Simulation summary

compound & space group & case & theory & remark & result \\
\hline
diamond cubic elemental silicon & - & pair made of the nitrogen interstitial and a tin substitutional (N_{i}–Sn_{Si}), charge 0, Cs symmetry, local vibrational mode: the 3rd highest of 3, mostly of atoms other than the defect's N & PBEsol at r²SCAN's lattice & - & vibrational wavenumber in the harmonic approximation using a cell with 64 sites and a single k point 534 cm^-1 \\
dissociation of an isolated HfH2F molecule into HfH2 and F⁻ upon capture of a free electron & - & - & B2GP-PLYP-D3(BJ)//ωB97X-D3(BJ) & not checked against measurements; a structure keeps a stray imaginary mode & thermochemical threshold Eth(0 K) 3.80 eV \\
gas-phase protolysis Ru(CH3)Cp(CO)2 + HCl → RuCpCl(CO)2 + CH4 & - & - & PW6B95-D3(BJ)//ωB97X-D3(BJ) & the same calculation in ωB97M-V missed its lab check on activation energies; one step's saddle wasn't found in DFT & TS enthalpy at 298 K relative to separated reactants (singlet pathway, step 1 of 2) 83.0 kJ/mol \\
α-quartz silicon dioxide & P3_221 & phosphorus dopant on an oxygen site (PO), μ_tot(q = +4) = 1 μB, μ_tot(q = +3) = 0 μB, q = +3 in a metastable atomic configuration & DD-r²SCAN & it has rearranged away from the named sites; one charge is never the lowest (negative U); a lower electronic state was found; an unsure charge correction; such values missed their lab check & vertical transition energy for radiative electron capture, initial charge state +4 4.34 eV; vertical photoionisation energy for electron release from charge state +3 6.79 eV; classical (Franck-Condon) emission energy for radiative hole capture at charge +3 3.79 eV; vertical valence-band-to-defect transition energy, initial charge +4 6.24 eV \\
RuH2(CO)2 + CO dissociation channel of the isolated RuH2(CO)3 molecule & - & - & PBE0-D3(BJ)//ωB97X-D3(BJ) & not checked against measurements & bond dissociation energy at 0 K 1.70 eV \\
perovskite SrTiO3 with 1 Sc for Ti and 1 F for O in 8 formula units & - & lowest arrangement found, stress-free, space group Cm, pseudocubic axes a ≤ b ≤ c, single domain at 0 K and fixed strain & PBEsol & the same calculation in r2SCAN+rVV10 missed its lab check; seems to include a switch that may be irreversible; the cell is polar, so this may be a frozen ferroelectric's response; omits the quantum motion that keeps real SrTiO3 non-polar & b-axis relative permittivity between −1 and +1 MV/cm 198; induced polarisation along the b axis at 1 MV/cm, in the stiffer sense 12.47 μC/cm²; b-axis energy storage density (ESD) at 1 MV/cm in the stiffer sense 4.55 J/cm³; b-axis polarization induced by a 1 MV/cm field of the softer polarity 22.38 μC/cm²; ESD at 1 MV/cm along b (softer bias polarity) 5.08 J/cm³ \\
bare Pt(111) as against amorphous SiO2 with 4.1 × 10¹⁴ OH/cm² & - & initial uptake of tricarbonyl(trimethylenemethane)ruthenium after the inhibitor (dimethylamino)trimethylsilane (100 Pa; a full layer wherever it stays), precursor partial pressure 10 Pa & transition-state theory on optB88-vdW//r²SCAN+rVV10 (no better than guessing on published processes) & r2SCAN+rVV10 missed its lab check on sticking probabilities; first steps on ideal surfaces, not a film's selectivity; one patch of a glass that a learned potential made; the limits are for a further step that takes 1 s or no time; the reference surface relaxed to a lower form; the slab has a lower form; this approach missed its lab check on selectivity; uptake on Pt(111) is rough; uptake on SiO2 is rough & lower bound on log10 of the ratio of uptake rates, Pt(111) to SiO2, at 150 °C 19.4; lower bound on log10 of the ratio of uptake rates, Pt(111) to SiO2, at 250 °C 15.7; upper bound on log10 of the uptake-rate ratio, Pt(111) to SiO2, at 150 °C 23.9; upper bound on log10 of the uptake-rate ratio, Pt(111) to SiO2, at 250 °C 20.3 \\
gas-phase reaction CH3C(NH)NH2 → CH2C(NH)NH2 + H & - & - & r²SCAN-D4//PBE0-D3(BJ) & not checked against measurements & enthalpy change for the reaction at 298 K 377.5 kJ/mol \\
native cobalt oxide, modelled as wurtzite CoO(0001) with 5.7 bridging OH/nm² & - & reaction C2H3O2* + H2 → AcOH + H* at a full inhibitor layer of acetic acid (bound by AcOH + OH* → C2H3O2* + H2O; 5.7 per nm²), surface cell area 1.40 nm² & rev-vdW-DF2//r²SCAN+rVV10 & r2SCAN+rVV10 missed its lab check on layers' densities and losses; this method nearly closes the oxide's gap & reaction energy from the separated reactants to the adsorbed products 0.50 eV; reaction energy between isolated reactants and isolated products 1.48 eV; reaction energy for desorption of the gaseous product 0.98 eV \\
4H-SiC & P63mc & B on Si's site next to a vacancy of Si, on the hexagonal site of Si and the hexagonal site of Si, net spin 1 μB at charge 0 and 0 μB at charge -1 & HSE06 & the same atoms are lower as another defect; may be a broken-symmetry spin state; the spin is unsure; such values missed their lab check & structural relaxation energy of the q = 0 state from the atomic positions of the q = -1 state 0.44 eV; Huang–Rhys factor in charge state 0, starting from the geometry of charge state -1 10; effective phonon energy at charge 0, 0/-1 configuration coordinate 36 meV; structural relaxation energy of the q = -1 state from the atomic positions of the q = 0 state 0.65 eV; Huang–Rhys factor in charge state -1, starting from the geometry of charge state 0 11; effective phonon energy at charge -1, 0/-1 configuration coordinate 56 meV \\
wurtzite Zn0.67Mg0.33O:Ge with 2.08% cation-site substitution and 2.08% of cation sites vacant for charge compensation & - & σ = 0, monodomain, single SQS configuration, Zn30Mg16GeO48 & r²SCAN & the same calculation in r2SCAN+rVV10 missed its lab check & piezo coefficient d33 14.9 pm/V; piezo coefficient d31 -6.5 pm/V; piezo coefficient d15 -10.2 pm/V; effective piezoelectric coefficient d33,f of a clamped film along c 7.68 pm/V \\
InGaZnO4 & P2/m & Li on Zn's site next to Li on Zn's site, with its cations ordered, in its lowest form at each charge & r²SCAN & the pair may not be bound; not checked against measurements & (-/2-) double acceptor level above the valence band 0.38 eV; pressure coefficient of the energy separation from the VBM up to the (-1/-2) level -12 meV/GPa; pressure coefficient of EC − ε(-1/-2) 32 meV/GPa \\